Calculated properties

Al$_{5}$As$_{3}$Sb$_{2}$ [Imm2] by DFT-r2SCAN (remark: doubtful: two programs disagree under PBEsol) => volume 25.3 Å³/atom